According to ωB97M-V//ωB97X-D3(BJ), the gas-phase dissociative ionization e⁻ + Si(CH2Ph)F3 → SiF3 + CH2Ph⁺ + 2 e⁻ (remark: not checked against measurements) has a thermochemical reaction threshold ΔE(0 K) of 11.00 eV. At the B2GP-PLYP-D3(BJ)//ωB97X-D3(BJ) level, the gas-phase dissociative ionization e⁻ + TaCl2(NMe2) → TaCl(NMe2) + Cl⁺ + 2 e⁻ (remark: not checked against measurements; a ground state's spin is unsure) shows a thermochemical reaction threshold ΔE(0 K) of 17.81 eV. At the B2GP-PLYP-D3(BJ)//ωB97X-D3(BJ) level, the dissociative (e,2e) ionization of gas-phase GaCl(PH3) to PH3⁺ and neutral GaCl (remark: not checked against measurements) shows a thermochemical reaction threshold ΔE(0 K) of 9.86 eV. According to B2GP-PLYP-D3(BJ)//ωB97X-D3(BJ), the gas-phase dissociative electron attachment e⁻ + BHEt → BEt + H⁻ (remark: not checked against measurements) has a thermochemical reaction threshold ΔE(0 K) of 2.75 eV. According to PBE0-D3(BJ)//ωB97X-D3(BJ), the MoBr4 + Cl⁻ channel of DEA to gaseous MoClBr4 (remark: not checked against measurements) has a thermochemical reaction threshold ΔE(0 K) of -1.68 eV. At the ωB97M-V//ωB97X-D3(BJ) level, the gas-phase dissociative electron attachment e⁻ + Ga(allyl)3 → Ga(allyl)2⁻ + allyl (remark: not checked against measurements) shows a thermochemical reaction threshold ΔE(0 K) of 0.84 eV. At the ωB97M-V//ωB97X-D3(BJ) level, the gas-phase dissociative electron attachment e⁻ + BMe2(NH3) → BMe2⁻ + NH3 (remark: not checked against measurements) shows a thermochemical reaction threshold ΔE(0 K) of 0.73 eV. At the PBE0-D3(BJ)//ωB97X-D3(BJ) level, the gas-phase dissociative ionization e⁻ + AlPhCl2 → AlPhCl + Cl⁺ + 2 e⁻ (remark: not checked against measurements) shows a thermochemical reaction threshold ΔE(0 K) of 17.97 eV. According to r2SCAN-D4//ωB97X-D3(BJ), the gas-phase dissociative electron attachment e⁻ + MnCp → Mn + Cp⁻ (remark: not checked against measurements) has a thermochemical reaction threshold ΔE(0 K) of 1.18 eV. At the B2GP-PLYP-D3(BJ)//ωB97X-D3(BJ) level, the gas-phase dissociative ionization e⁻ + Hf(MeCp)(NMe2)3 → Hf(NMe2)3 + MeCp⁺ + 2 e⁻ (remark: not checked against measurements; a ground state's spin is unsure) shows a thermochemical reaction threshold ΔE(0 K) of 12.36 eV. According to PBE0-D3(BJ)//ωB97X-D3(BJ), the gas-phase dissociative electron attachment e⁻ + TaO2 → TaO⁻ + O (remark: not checked against measurements) has a thermochemical reaction threshold ΔE(0 K) of 5.84 eV. At the r2SCAN-D4//ωB97X-D3(BJ) level, the reaction Te(CF3)Cl(g) + e⁻ → Te(CF3)⁺(g) + Cl⁻(g) + e⁻ (remark: not checked against measurements) shows a thermochemical reaction threshold ΔE(0 K) of 8.17 eV. According to r2SCAN-D4//ωB97X-D3(BJ), the gas-phase ion-pair formation e⁻ + InMe(SMe) → InMe⁺ + SMe⁻ + e⁻ (remark: not checked against measurements) has a thermochemical reaction threshold ΔE(0 K) of 7.25 eV. According to r2SCAN-D4//ωB97X-D3(BJ), the gas-phase ion-pair formation e⁻ + In(allyl)Me → InMe⁺ + allyl⁻ + e⁻ (remark: not checked against measurements) has a thermochemical reaction threshold ΔE(0 K) of 7.43 eV. According to PBE0-D3(BJ)//ωB97X-D3(BJ), the gas-phase dissociative ionization e⁻ + Hf(OEt)2 → Hf(OEt)⁺ + OEt + 2 e⁻ (remark: not checked against measurements; a structure keeps a stray imaginary mode) has a thermochemical reaction threshold ΔE(0 K) of 11.00 eV. According to CCSD(T)//ωB97X-D3(BJ), the PbCl3 + Cl⁻ channel of DEA to gaseous PbCl4 (remark: not checked against measurements) has a thermochemical reaction threshold ΔE(0 K) of -0.95 eV.